Simulation summary

Formula	System	Theory	Remark	Result
reaction Si(SiH3)(OH)2-SiH3 + OH⁻ (Si-Si cleavage, aqueous, Si cluster model)	associative pathway, 3 additional explicit waters, etchant concentration 1 mol/L	DLPNO-CCSD(T)/CBS//B3LYP-D4 plus ωB97M-V/SMD solvation	this method missed its lab check	G_rel of the reactant complex (RC) at 25 °C, with the infinitely separated reactants set to zero -11.1 kJ mol⁻¹; ΔG‡(TS1) vs. separated reactants (Si–O formation, 25 °C) 40.2 kJ mol⁻¹; G(first intermediate, adduct) − G(separated reactants) at 25 °C 12.1 kJ mol⁻¹; free energy of the Si–Si cleavage transition state TS2 at 25 °C relative to the reactants at infinite separation 14.1 kJ mol⁻¹; G_rel of intermediate 2 after bond scission and attachment of a new group to the center (25 °C, reference: separated reactants) -20.7 kJ mol⁻¹; ΔG(separated reactants → H-transfer TS3) at 25 °C -9.1 kJ mol⁻¹
0.25 ML O(hcp)/Ru(0001)-(2×2)	C atom (bonded to 3 H and Si; C-Si 1.87 Å) of intact adsorbed SiMe3(NMe2), surface coverage 0.99 nm⁻²	r2SCAN+rVV10	-	smallest bond length d(C–H) 1.09 Å; distance from C to its farthest bonded H neighbor 1.12 Å; height z (z = 0 at the top heavy atom of the adsorbate-free surface) 1.5 Å
amorphous InGaZnO4 (cooled at 270 K/ps)	In atom (with a share of the trapped electrons; neighbours O at 2.10, 2.20, 2.36 and 2.37 Å; nearest metal Ga at 2.64 Å; 2.53 Å from the defect) at interstitial H (charge -1; as a hydroxyl; nearest metals Zn at 2.4 Å, Zn at 2.4 Å, In at 2.5 Å, Ga at 2.6 Å and In at 2.6 Å)	HSE06 ΔSCF on r2SCAN geometries	not checked against measurements; a learned potential made the glass; metals trap two of the electrons, and in HSE06 such forms are almost never as stable as charge +1; without the cell's charged background, about 0.2 eV higher per unit of positive charge	In 3d core-level shift (CLS) from the mean In binding energy in the pristine film -0.25 eV
process e⁻ + InF2(OH) → InF2⁻ + OH (DEA, gas phase)	-	B2GP-PLYP-D3(BJ)//ωB97X-D3(BJ)	not checked against measurements	thermochemical threshold Eth(0 K) 0.17 eV
substrate-free ZrO2 film 5 cation layers thick, cut parallel to the (-111) plane of the monoclinic P21/c crystal	in-plane lattice constants optimized, areas taken before relaxation, unpassivated	r2SCAN+rVV10	not checked against measurements	cation layer 1 effective coordination number (layers numbered from the surface, mean of top and bottom) 5.8; cation layer 2 effective coordination number (layers numbered from the surface, mean of top and bottom) 6.8; cation layer 3 effective coordination number (layers numbered from the surface, mean of top and bottom) 6.8
scandium-doped wurtzite GaN (8.33% of cation sites)	(0001) film, 0% biaxial strain, one Ga44Sc4N48 SQS	r2SCAN+rVV10	not checked against measurements	ε⊥^S (static, E ⊥ c) 9.84; ε33^S (static) 11.10
β-Si3N4(0001) with 6.0 NH2 and 6.0 NH per nm²	band of the antisymmetric N-H stretch of NH2 bonded to Si (one mode per cell) at the reacting site after the step N-H* + MoF6 → N-MoF5* + HF, 1.5 nm² cell	r2SCAN+rVV10	not checked against measurements; the product may have lower forms	IR band intensity per simulation cell (electric field along the surface normal) 0.3 km/mol
the reaction CH2CHCH2* + O* → CH2CHCH* + OH* on Rh(111)	-	optB88-vdW//rev-vdW-DF2	the same calculation in rev-vdW-DF2 missed its lab check	activation energy relative to the separately adsorbed reactants 1.61 eV